crystal & symmetry & system & method & result \\
\hline
Ca2NiC2 (010) surface & #164 & 6.6 Å film & hybrid DFT (HSE06) & density of states within about 0.2 eV of the Fermi level 0.339 states/eV per atom \\
cubic Ca2Sn (111) surface & #225 & 8.6 Å film & hybrid DFT (HSE06) & ionization potential 3.18 eV \\